NbCoTe$_{2}$ (P3m1), 2D sheet, N = 3 layers by r²SCAN+D3(BJ) => cleavage energy 0.55 J/m^2
FeGa2Se4 (I-42m) by HSE => magnetization M 0.57 μB per atom